rev-vdW-DF2 run on C2H5 on Ru(10-15) (remark: this method missed its lab check) finished: E_f (vs. CH4(g), H2(g)) = 0.47 eV